Simulation summary

NaCu3ZrTeSeS2 (Cm) by r²SCAN (remark: doubtful: the cell and its end members may not have kept one structure) → mixing energy relative to NaCu3ZrSe2S2 and NaCu3ZrTe2S2 in the Cmm2 structure -7.577 meV atom⁻¹